Calculated properties

SnGeSeTe in Pmc21, -1% biaxial strain in the (100) plane by r2SCAN+rVV10 -> maximum first-shell Se–neighbour separation r_max 2.788 Å, perpendicular strain ε⊥ along the (100) normal 0.517 %
ZrVS₂Se₂ in Pm, under uniaxial strain of +1% in the [001] direction by PBE+D3(BJ) -> maximum first-shell Se–neighbour separation r_max 2.678 Å, ⟨ε⊥⟩ -0.226 %
marcasite-type FeSe₂ in Pnnm by GGA-PBE -> maximum first-shell Se–neighbour separation r_max 2.595 Å
MoSSe in Cm, at 1.5 GPa by PBE+D3(BJ) -> maximum first-shell Se–neighbour separation r_max 2.524 Å, relative volume change -2.706 %
Zn2Hg2S3Se in Pmm2, -1.6% uniaxial strain along [100] by GGA-PBE -> maximum first-shell Se–neighbour separation r_max 2.669 Å, ⟨ε⊥⟩ 0.515 %
PbCd₃S₂Se₂ in Cm, under biaxial strain of -1% in the (100) plane by GGA-PBEsol -> maximum first-shell Se–neighbour separation r_max 2.926 Å, perpendicular strain ε⊥ along the (100) normal 1.045 %
AuAlSe₂ in Pmn2₁, under uniaxial strain of +1.2% in the [100] direction by PBE+D3(BJ) -> maximum first-shell Se–neighbour separation r_max 2.609 Å, ⟨ε⊥⟩ -0.623 %
Pd₇Se₂ in P2₁/c, under biaxial strain of -3.6% in the (010) plane by GGA-PBEsol -> maximum first-shell Se–neighbour separation r_max 2.720 Å, perpendicular strain ε⊥ along the (010) normal 5.314 %
Cu6SeS5 in Cm, -0.8% biaxial strain in the (010) plane by r²SCAN -> maximum first-shell Se–neighbour separation r_max 2.363 Å, perpendicular strain ε⊥ along the (010) normal 0.733 %
Cu₂In₂SSe₃ in C2, under biaxial strain of +4.5% in the (100) plane by LDA -> maximum first-shell Se–neighbour separation r_max 2.621 Å, perpendicular strain ε⊥ along the (100) normal -6.269 %
Sn₂Sb₂Se₅ in Cm, under biaxial strain of +0.8% in the (001) plane by GGA-PBEsol -> maximum first-shell Se–neighbour separation r_max 3.141 Å, perpendicular strain ε⊥ along the (001) normal -0.510 %
SnGeSe₂ in Pmc2₁, under biaxial strain of +1.5% in the (001) plane by rev-vdW-DF2 -> maximum first-shell Se–neighbour separation r_max 2.832 Å, perpendicular strain ε⊥ along the (001) normal -0.657 %
CoSe in Cmcm, +2% biaxial strain in the (001) plane by GGA-PBE -> maximum first-shell Se–neighbour separation r_max 2.502 Å, perpendicular strain ε⊥ along the (001) normal -1.240 %
ZrTiSe₄ in P2/m, under biaxial strain of +1% in the (100) plane by PBE+D3(BJ) -> maximum first-shell Se–neighbour separation r_max 2.671 Å, perpendicular strain ε⊥ along the (100) normal -0.503 %
WMo₃S₆Se₂ in Pm, under uniaxial strain of -0.5% in the [010] direction by r2SCAN+D3(BJ) -> maximum first-shell Se–neighbour separation r_max 2.530 Å, ⟨ε⊥⟩ 0.095 %
Cd₂Hg₂SeSTe₂ in Pmm2, under biaxial strain of -1.5% in the (010) plane by GGA-PBEsol -> maximum first-shell Se–neighbour separation r_max 2.694 Å, perpendicular strain ε⊥ along the (010) normal 1.503 %